[HSE06] Ca3Pd2As4 [C2/m], (110) surface, 8.1 Å film: D(E) averaged from about 0.2 eV below to about 0.2 eV above E_F = 0.285 states/eV per atom
[PBEsol] YTe2 [P4/nmm], (100) surface, 11.0 Å film (remark: doubtful): D(E) averaged from about 0.2 eV below to about 0.2 eV above E_F = 0.395 states/eV per atom
[r2SCAN] PdAg3 [P63/mmc]: D(E) averaged from about 0.2 eV below to about 0.2 eV above E_F = 0.272 states/eV per atom
[HSEsol] tetragonal Mn1 Mo1 Ta2 [No. 123]: D(E) averaged from about 0.2 eV below to about 0.2 eV above E_F = 0.619 states/eV per atom, ⟨v_F⟩ = 5.035 10⁵ m/s